DFT results

PBEsol run on Ar diffusion in the Ru bulk (remark: the same calculation in r2SCAN missed its lab check) finished: Qd, including any defect formation = 4.08 eV